Calculated properties

Ba₄GeBr₄ in C2/m, neutral Ba vacancy (V_Ba) (next to 5 Br and 1 Ge), 27-atom cell, from the pure elements; r2SCAN+rVV10 (remark: doubtful: it includes the strain energy of another functional's geometry); E_form 2.64 eV
β-magnesium molybdate, O-site P (P_O) (site 1 of 5), 1 in 32; PBEsol; total spin moment per cell 1 μ_B; maximum spin magnetic moment on a single atom 0.361 μ_B
TaPt in Pmma; SevenNet-0 (machine-learned potential) (remark: without LO-TO splitting); highest phonon wavenumber at q = 0 (without LO–TO splitting) 152 cm⁻¹
K₂TeSe₃ in P2₁/c, (001)-oriented surface, 12.5 Å film; r2SCAN; CBM depth below vacuum 3.31 eV
MgAu₆ in P4/mmm, neutral Au vacancy (V_Au) (12-fold site), 28-atom cell; vdW-DF-cx; electronic density of states near the Fermi level (within about 0.4 eV) 0.278 states/eV per atom
ScIrCoIn in F-43m, (110)-oriented surface, 8.9 Å film; PBEsol; E_vac − E_F 4.25 eV
Y₆GeTe₃Se₂ in C2/m, (010)-oriented surface, 12.4 Å film; PBEsol; E_vac − E_F 2.95 eV
NaLa₂TaO₆ in R3, O-site S (S_O) (site 1 of 2), 1 in 24; PBEsol; ΔE_sub 3.34 eV
L12 AuCu3 in Pm-3m, Pd substituting for Au, 1 in 8; N12 (remark: doubtful); ΔE_sub -0.35 eV
BaSrAl₂ in Cmcm; rev-vdW-DF2; electronic density of states near the Fermi level (within about 0.2 eV) 0.666 states/eV per atom
ScRhAu2 in I4/mmm, Zr substituting for Sc, 1 in 9; HSE06; ΔE_sub -0.13 eV
La₃B₂N₄, (100) slab, about 7 Å thick; PBEsol+D3(BJ); E_vac − E_F 2.75 eV